## low-density a-InGaZnO4 model with ρ = 5.24 g·cm⁻³, O atom (bonded to 1 In, 1 Ga and 1 Zn at 1.84 to 2.08 Å), defect-free, melt-quenched sample 8
r2SCAN meta-GGA results
remark: such values missed their lab check; a learned potential made the glass
quadrupole coupling C_Q of ¹⁷O: 5.29 MHz
field-gradient asymmetry η: 0.23